Simulation summary

- Ra3MgTa2O9 (P-3m1): r2SCAN meta-GGA calculated direct band gap with SOC 3.80 eV
- Sr2Cu4Zn3Ga (P-4m2, #115): r2SCAN meta-GGA number of 3d electrons per copper atom in filled states 9.8, barycentre of the filled part of the Cu 3d band referenced to the Fermi energy -3.08 eV, number of 3d electrons per zinc atom in filled states 10, barycentre of the filled part of the Zn 3d band referenced to the Fermi energy -7.38 eV, number of 4s electrons per gallium atom in filled states 1.6, barycentre of the filled part of the Ga 4s band referenced to the Fermi energy -6.16 eV
- ScIr2Ga (Fm-3m, #225): r2SCAN meta-GGA average Bader volume of Sc 8.8 Å^3, average Bader volume of Ir 20.0 Å^3, average Bader volume of Ga 11.2 Å^3
- CsC2AsH6Se2 (C2/c, #15): r²SCAN shifted to the HSE06 gap long-wavelength index of refraction 1.84, ε_inf 3.39, n(589 nm) 1.90, birefringence Δn at long wavelengths 0.247, birefringence at 589 nm 0.299, νd 18
- CaIrSi3 (I4mm): r2SCAN meta-GGA 3d-projected local density of states at the Fermi level per eV per calcium atom 0.24, 5d-projected local density of states at the Fermi level per eV per iridium atom 0.35, 3p-projected local density of states at the Fermi level per eV per silicon atom 0.28
- CdZr4(PO4)6 (R-3): HSE06 hybrid DFT calculated Eg 5.88 eV
- BaCa2Pd2 (C2/m): r2SCAN meta-GGA ε″ (interband, 0.5 eV) 33, ε″ (interband, 0.75 eV) 33, ε″ (interband, 1 eV) 27, ε″ (interband, 1.25 eV) 22, ε″ (interband, 1.5 eV) 16, ε″ (interband, 2 eV) 9.4
- kononovite (NaMg(SO4)F): r2SCAN meta-GGA second-order elastic constant C44 28.2 GPa, second-order elastic constant C55 49.5 GPa, second-order elastic constant C66 37.0 GPa, second-order elastic constant C15 12.6 GPa, second-order elastic constant C25 -0.6 GPa, second-order elastic constant C35 -10.4 GPa